Simulation summary

Task: estimate the r²SCAN result for orthorhombic ScAlGe [Cmcm, No. 63].
Answer: formation energy -0.64 eV/atom